CaAg2Ge2 [I4/mmm, #139] by WC => density of states N(E) averaged over approximately EF ± 0.2 eV 0.293 states/eV per atom